Ti4PtPd3Si8 (Pm) / LDA / density of states within about 0.4 eV of the Fermi level: 0.488 states/eV per atom